- C8H6O4 (#2): r2SCAN+rVV10 mean Bader effective charge QB of C 0.45 e, mean Bader effective charge QB of H 0.19 e, mean Bader effective charge QB of O -1.18 e
- SrEuBr2F2 (P4mm): r2SCAN+rVV10 mean Bader effective charge QB of Sr 1.66 e, mean Bader effective charge QB of Eu 1.62 e, mean Bader effective charge QB of Br -0.78 e, mean Bader effective charge QB of F -0.86 e
- K2OsCOBr5 (Pnma): r2SCAN+rVV10 mean Bader effective charge QB of K 0.87 e, mean Bader effective charge QB of Os 1.11 e, mean Bader effective charge QB of C 0.96 e, mean Bader effective charge QB of O -1.21 e, mean Bader effective charge QB of Br -0.52 e
- AgCsI8In2 (#147): r2SCAN+rVV10 mean Bader effective charge QB of Cs 0.86 e, mean Bader effective charge QB of Ag 0.41 e, mean Bader effective charge QB of In 1.13 e, mean Bader effective charge QB of I -0.44 e
- InSc2Zn5 (#63): r2SCAN mean Bader effective charge QB of Sc 1.53 e, mean Bader effective charge QB of Zn -0.42 e, mean Bader effective charge QB of In -0.95 e
- AlMo2NaO8 (#15): r2SCAN mean Bader effective charge QB of Na 0.91 e, mean Bader effective charge QB of Al 2.61 e, mean Bader effective charge QB of Mo 2.77 e, mean Bader effective charge QB of O -1.13 e
- Ag5ZnGa8 (I-4): r2SCAN mean Bader effective charge QB of Ag -0.21 e, mean Bader effective charge QB of Zn 0.02 e, mean Bader effective charge QB of Ga 0.13 e
- TiSnS3 (Pnma): r2SCAN+rVV10 mean Bader effective charge QB of Ti 1.87 e, mean Bader effective charge QB of Sn 1.12 e, mean Bader effective charge QB of S -1.00 e
- Ca2Ga6Y (#191): r2SCAN mean Bader effective charge QB of Ca 1.40 e, mean Bader effective charge QB of Y 1.67 e, mean Bader effective charge QB of Ga -0.75 e
- NO2Ti6 (#58): r2SCAN mean Bader effective charge QB of Ti 0.80 e, mean Bader effective charge QB of O -1.47 e, mean Bader effective charge QB of N -1.89 e
- γ-Ni2O4Si: r2SCAN+U mean Bader effective charge QB of Ni 1.35 e, mean Bader effective charge QB of Si 3.30 e, mean Bader effective charge QB of O -1.50 e
- Bi2SiTi6 (#189): r2SCAN mean Bader effective charge QB of Ti 0.98 e, mean Bader effective charge QB of Si -2.49 e, mean Bader effective charge QB of Bi -1.70 e
- NH4CoPO4·H2O (Pmn21): r2SCAN+U+rVV10 mean Bader effective charge QB of N -1.22 e, mean Bader effective charge QB of H 0.55 e, mean Bader effective charge QB of Co 1.46 e, mean Bader effective charge QB of P 3.86 e, mean Bader effective charge QB of O -1.48 e
- Ga3Ge2PtY3 (#189): r2SCAN mean Bader effective charge QB of Y 1.62 e, mean Bader effective charge QB of Pt -1.68 e, mean Bader effective charge QB of Ga -0.04 e, mean Bader effective charge QB of Ge -1.53 e
- Fe3(HPO4)4·4H2O (#14): r2SCAN+U mean Bader effective charge QB of Fe 1.91 e, mean Bader effective charge QB of H 0.65 e, mean Bader effective charge QB of P 3.89 e, mean Bader effective charge QB of O -1.45 e
- CuLaSi (#194): r2SCAN mean Bader effective charge QB of La 1.55 e, mean Bader effective charge QB of Cu -0.50 e, mean Bader effective charge QB of Si -1.05 e